Calculated properties

Within r2SCAN+rVV10, the etch step (*Si)2(*SiF)SiF + HF(g) → (*Si)(*SiF)SiF2 + *SiH (HF breaking the Si-Si back bond; biaxially strained by +2%) on (100) silicon with a 2×1 dimer reconstruction and every dimer atom singly F-terminated (cell area 1.23 nm²) is found to have a Si-F distance at the transition state (a bond that the reaction forms) of 1.92 Å, a Si-H distance at the transition state (a bond that the reaction forms) of 2.01 Å, a fluorine–hydrogen separation in the transition state for the bond that breaks of 1.03 Å, a scissile Si–Si bond length in the transition-state geometry of 2.82 Å and a lower bound on the imaginary frequency of the transition state of 348 1/cm.
Within r2SCAN+rVV10, the etch step (*O)3Si(CH3) + HF(g) + H2O(g) → (*O)2SiF(CH3) + *OH + H2O(g) (HF breaking the Si-O back bond, with H2O as the proton's relay) on SiO₂ (amorphous, Si-CH₃ coverage 4.1 nm⁻²) (at the Si atom initially coordinated to three O at 1.61, 1.64 and 1.66 Å and one C at 1.84 Å, breaking the 1.66 Å bond, 1.45 nm² supercell) (remark: one patch of a glass that a learned potential made; one site of one small amorphous model) is found to have a Si-F distance at the transition state (a bond that the reaction forms) of 1.79 Å, a O-H distance at the transition state (a bond that the reaction forms, shorter of two) of 1.02 Å, a O-H distance at the transition state (a bond that the reaction forms, longer of two) of 1.32 Å, a fluorine–hydrogen separation in the transition state for the bond that breaks of 1.52 Å, an oxygen–hydrogen separation in the transition state for the bond that breaks of 1.13 Å and a silicon–oxygen separation in the transition state for the bond that breaks of 1.83 Å.
Within r2SCAN+rVV10, the etch step (*N)2(*NH)SiF + HF(g) + H2O(g) → (*N)(*NH)SiF2 + *NH + H2O(g) (HF breaking the Si-N back bond (to *N), with H2O as the proton's relay) on β-Si3N4(0001) with 6.0 NH2 and 6.0 NH per nm² (1.50 nm² cell) (remark: the saddle covers only a later part of the step) is found to have an interatomic Si-F distance in the activated complex (bond made by the reaction) of 1.70 Å, an interatomic O-H distance in the activated complex (bond made by the reaction) of 0.96 Å, an interatomic N-H distance in the activated complex (bond made by the reaction) of 1.04 Å, a fluorine-hydrogen distance in the transition-state geometry, for the bond that breaks of 3.08 Å, an oxygen-hydrogen distance in the transition-state geometry, for the bond that breaks of 1.92 Å and a silicon-nitrogen distance in the transition-state geometry, for the bond that breaks of 1.95 Å.
The etch step (*Ge)(*Si)SiF2 + HF(g) → (*Si)SiF3 + *GeH (HF breaking the Si-Ge back bond; once the site has reacted with 1 F2) on Si0.5Ge0.5(100)-(2×1), with one F on each dimer atom (at a site where one Si atom starts bonded to F at 1.59, F at 1.59, Si at 2.34, Ge at 2.38 Å, 1.22 nm² cell) was studied in r2SCAN+rVV10 (remark: one random arrangement of the alloy), where its interatomic Si-F distance in the activated complex (bond made by the reaction) equals 1.79 Å, its interatomic Ge-H distance in the activated complex (bond made by the reaction) equals 1.89 Å, its fluorine-hydrogen distance in the transition-state geometry, for the bond that breaks equals 1.10 Å, its silicon-germanium distance in the transition-state geometry, for the bond that breaks equals 2.90 Å and its lower bound on the imaginary frequency of the transition state equals 587 1/cm.